First-principles data

TiN(111) with a full monolayer of O at the next-layer N lattice sites and 1/3 ML H bonded to O, reaction O-H* + Mo(cht)(CO)3 → O-Mo(CO)3(cht·H)* (Mo(cht)(CO)3 = tricarbonyl(cycloheptatriene)molybdenum), 0.93 nm² periodic slab, gas held at 10 Pa
functional: transition-state theory on rev-vdW-DF2//r2SCAN+rVV10
remark: this method missed its lab check on sticking probabilities; a higher saddle may lie on the way; a lower path may exist; a structure isn't fully relaxed; crowded by its periodic images; the product can fall back, so it assumes a further step that takes 1 s
log10 of the net rate per site in s⁻¹, ignoring competing reactions (150 °C): -10.9
log10 of the net rate per site in s⁻¹, ignoring competing reactions (250 °C): -11.6
log10 of the net rate per site in s⁻¹, ignoring competing reactions (350 °C): -12.0
log10 of the net rate per site in s⁻¹, ignoring competing reactions (450 °C): -12.3

alpha-cristobalite SiO<sub>2</sub>(101) with a surface Cl concentration of 4.9 atoms nm⁻², reaction MoCl5 → MoCl4* + Cl* (opening one of the surface's Si-O bonds), 1.63 nm² periodic slab, gas held at 10 Pa
functional: transition-state theory on r2SCAN+rVV10
remark: this method missed its lab check on sticking probabilities; a lower path may exist; the product can fall back, so it assumes a further step that takes 1 s; with estimated vibrations
log10 of the net rate per site in s⁻¹, ignoring competing reactions (150 °C): -35.8
log10 of the net rate per site in s⁻¹, ignoring competing reactions (250 °C): -29.2
log10 of the net rate per site in s⁻¹, ignoring competing reactions (350 °C): -25.3
log10 of the net rate per site in s⁻¹, ignoring competing reactions (450 °C): -23.4

Ru(0001) (clean surface), reaction C2F3O2* + H2O → CF3COOH + OH* at a full inhibitor layer of CF3COOH (bound by CF3COOH → C2O2F3* + ½ H2; 6.3 per nm²), 1.57 nm² periodic slab, gas held at 10 Pa
functional: transition-state theory on rev-vdW-DF2//r2SCAN+rVV10
remark: r2SCAN+rVV10 missed its lab check on layers' densities and losses; the loss may only thin the layer
log10 of the net rate per site in s⁻¹, ignoring competing reactions (150 °C): -1.2
log10 of the net rate per site in s⁻¹, ignoring competing reactions (250 °C): -0.9
log10 of the net rate per site in s⁻¹, ignoring competing reactions (350 °C): -0.7
log10 of the net rate per site in s⁻¹, ignoring competing reactions (450 °C): -0.6

Cu(111) (clean surface), reaction [C8H17S]* + Ru(tmm)(CO)3 → [C8H17S]Ru(tmm)(CO)2* + CO (Ru(tmm)(CO)3 = tricarbonyl(trimethylenemethane)ruthenium) at a full inhibitor layer of 1-octanethiol (bound by OctSH → C8H17S* + ½ H2; 6.1 per nm²), less one molecule per cell,, 1.48 nm² periodic slab, gas held at 10 Pa
functional: transition-state theory on rev-vdW-DF2//r2SCAN+rVV10
remark: not checked against measurements; a structure isn't fully relaxed; from a constrained structure, not a true saddle; other bonds change too; the final products' energy is unknown; with estimated vibrations
log10 of the net rate per site in s⁻¹, ignoring competing reactions (150 °C): -36.7
log10 of the net rate per site in s⁻¹, ignoring competing reactions (250 °C): -29.9
log10 of the net rate per site in s⁻¹, ignoring competing reactions (350 °C): -25.2

amorphous HfO<sub>2</sub> with 6.7 OH/nm², reaction O-H* + MoO2Cl2 → O-MoO2Cl* + HCl at a full inhibitor layer of bis(dimethylamino)dimethylsilane (bound by SiMe2(NMe2)2 + H* → SiC4H12N* + C2H7N; 1.7 per nm²), less one molecule per cell,, 1.19 nm² periodic slab, gas held at 10 Pa
functional: transition-state theory on HSE06-D3(BJ)//r2SCAN+rVV10
remark: not checked against measurements; a lower path may exist; from a constrained structure, not a true saddle; includes a rearrangement of the surface; one patch of a glass that a learned potential made; the top may be a constrained point on the way into the layer; with estimated vibrations
log10 of the net rate per site in s⁻¹, ignoring competing reactions (250 °C): 4.2
log10 of the net rate per site in s⁻¹, ignoring competing reactions (400 °C): 4.1
log10 of the net rate per site in s⁻¹, ignoring competing reactions (550 °C): 3.8

bare W(110), reaction [C4H9S]* + Zr(NMe2)4 → NMe2* + [C4H9S]Zr(NMe2)3 (Zr(NMe2)4 = tetrakis(dimethylamido)zirconium) at a full inhibitor layer of butanethiol (bound by BuSH → C4H9S* + ½ H2; 6.1 per nm²), less one molecule per cell,, 1.48 nm² cell, gas at 10 Pa
functional: transition-state theory on r2SCAN+rVV10
remark: not checked against measurements; from a constrained structure, not a true saddle; the final products' energy is unknown; the reference layer relaxed to a lower form; with estimated vibrations
log10 of the net rate per site in s⁻¹, ignoring competing reactions (150 °C): -58.0
log10 of the net rate per site in s⁻¹, ignoring competing reactions (250 °C): -48.3
log10 of the net rate per site in s⁻¹, ignoring competing reactions (350 °C): -41.6